Computed values

| formula | case | method | remark | ionization potential [eV] |
|---|---|---|---|---|
| BiSbTe₃ | 2D sheet, -0.75% biaxial strain in its plane | PBE+D3 | doubtful: the k-points may have missed a band edge, or a crossing of bands | 4.37 |
| WSeTe | 2D sheet, +0.75% uniaxial strain along a shortest lattice vector | DFT-LDA | doubtful | 5.57 |
| MoS2 | sheet, on the lattice of MoSe2 | PBE0@PBE | - | 6.28 |
| ordered Hf₀.₅Ti₀.₅S₂ | 2D sheet, +2% biaxial strain in its plane | revTPSS | - | 6.34 |
| ordered ZrSSe₀.₅Te₀.₅ | 2D sheet | r2SCAN+SOC | - | 5.17 |
| Pt2SSe3 | sheet | r2SCAN meta-GGA | doubtful | 5.91 |
| ScSbTe₃ | 2D sheet | DFT (PBE) | doubtful | 4.58 |
| palladium selenite (PdSeO₃) | 2D sheet | DFT (PBEsol) | - | 5.33 |
| ordered PbSnI₃.₅Br₀.₅ | 2D sheet, +2% biaxial strain in its plane | DFT (PBEsol) | doubtful | 6.08 |
| Sn2Ge2P2IBr | sheet, +0.75% biaxial strain in its plane | DFT (PBE) | doubtful | 5.27 |
| germanium telluride (GeTe) | 2D sheet | r2SCAN meta-GGA | - | 4.30 |
| ordered In₀.₅Ga₀.₅S₀.₅Se₀.₅ | 2D sheet, -1.5% biaxial strain in its plane | DFT (PBEsol) | doubtful | 5.49 |